First-principles data

DFT-r2SCAN run on Hf3Fe2Si3 in Cmcm, (021) surface, ending in HfFe over Si finished: direction-averaged surface stress (tensile positive) = 1.6 N/m
DFT-HSE06 run on wurtzite GaN, zinc substitutional on gallium complexed with a carbon substitutional on nitrogen finished: metastable (1+/0) donor level above the valence band = 0.05 eV, metastable (1+/0) donor level below the conduction band = 3.14 eV, metastable (0/1−) acceptor level above the valence band = 0.67 eV, metastable (0/1−) acceptor level below the conduction band = 2.52 eV
DFT-r2SCAN run on triclinic Al₂₄Er₄Pt₉(100) in P1̄, outermost layer Al, subsurface ErPt₃Al₇ finished: direction-averaged surface stress (tensile positive) = 2.2 N/m
DFT-r2SCAN run on orthorhombic Ge₅Y₂ in Pmmn, neutral missing germanium atom, site 2b at 0.25 0.75 0.0, Ge-rich finished: energy of formation with atoms fixed at their unrelaxed positions = 1.27 eV
DFT-r2SCAN run on orthorhombic CuMgP(001) in Pnma, outermost layer Mg, subsurface P finished: E − E_VBM of occupied surface states = 0.16 eV, direction-averaged surface stress (tensile positive) = -0.2 N/m
DFT-r2SCAN run on cubic GeIn₄S₄ in Pa3̄, neutral missing sulfur atom, site 8c at 0.42 0.42 0.42, S-rich finished: energy of formation with atoms fixed at their unrelaxed positions = 2.91 eV, Δμ_tot = 0.0 Bohr magnetons
r²SCAN+U+rVV10 run on monoclinic Br₆FePt in C2/c finished: E_exfol = 14.7 meV/Å^2, per-atom exfoliation energy = 66 meV atom⁻¹, monolayer IP = 6.76 eV, monolayer electron affinity χ = 5.18 eV
r²SCAN+rVV10 run on Ge₀.₈₆₇Cr₀.₁₃₃Te in R3m, statistically disordered mixed crystal finished: heat of formation = -0.06 eV per atom